Simulation summary

| Compound | Symmetry | Method | Highest polar longitudinal optical phonon frequency [cm^-1] |
|---|---|---|---|
| Sr3SiO | Imma, orthorhombic | r2SCAN and r2SCAN+rVV10 | 363 |